First-principles data

According to r²SCAN, an In atom (bonded to 6 O; 3.72 Å from the defect) at interstitial H (charge -1; as a hydroxyl; nearest metals Zn at 2.4 Å, Zn at 2.4 Å, Zn at 2.5 Å, Zn at 2.5 Å and Ga at 2.6 Å) in amorphous InGaZnO4 of low density (4.75 g/cm³) (remark: not checked against measurements; a learned potential made the glass; it may ionize in a larger cell; metals trap two of the electrons, and in HSE06 such forms are almost never as stable as charge +1; without the cell's charged background, about 0.2 eV higher per unit of positive charge; with the core hole its sign may differ) has an initial-state ΔBE(In 1s) vs. the In mean in the defect-free film of -0.16 eV and an In 1s binding energy shift in the initial-state approximation, relative to the same atom without the defect of -0.19 eV.